Computed values

With r²SCAN + T-matrix, we obtain for an I_C center in 3C-silicon carbide (space group F-43m) (in the q = +1 charge state) (remark: not checked against measurements; the defect's scattering is probably a little low; a charged defect's resonance can depend on the cell's size) a lowest resonant phonon-scattering frequency (sharp or broad, from the scattering phase shifts) of 3.2 THz.